Simulation summary

monoclinic magnesium thiogallate [#15] was studied in r2SCAN shifted to the HSE06 gap, where its RI at 589 nm (along b) equals 2.35, its refractive index at 589 nm at 32° to the c axis equals 2.36 and its refractive index n at 50° from [100] (λ = 589 nm) equals 2.42.

monoclinic O6Re2Sc [#14] was studied in r2SCAN meta-GGA, where its G equals 121 GPa, its modulus of elasticity equals 312 GPa, its Poisson ratio equals 0.29, its calculated density equals 8.51 g/cm³, its bulk modulus −V(∂P/∂V) equals 249 GPa and its A^U equals 2.0.